Computed values

| crystal | symmetry | case | theory | result |
|---|---|---|---|---|
| NaLiNb2O4 | P-3m1 | at 300 K | r²SCAN | median group velocity of heat-carrying phonons along the direction of lowest thermal conductivity 3.3 km s⁻¹; median relaxation time τ of the heat carriers in the most thermally resistive direction 15 ps |
| mitrofanovite Pt3Te4 | R-3m | at 600 K | r²SCAN+rVV10 | median group velocity of heat-carrying phonons along the direction of lowest thermal conductivity 0.86 km s⁻¹; median relaxation time τ of the heat carriers in the most thermally resistive direction 36 ps |
| RbCrV2O7 | P2/c | 600 K | r²SCAN+U | median group velocity of heat-carrying phonons along the direction of lowest thermal conductivity 1.5 km s⁻¹; median relaxation time τ of the heat carriers in the most thermally resistive direction 6.9 ps |
| Y3ONTe2 | Pnma | at 300 K | r²SCAN | median group speed of heat-carrying modes in the direction of best heat conduction 1.4 km s⁻¹; median phonon lifetime (heat-carrying modes, κ_max direction) 7.8 ps |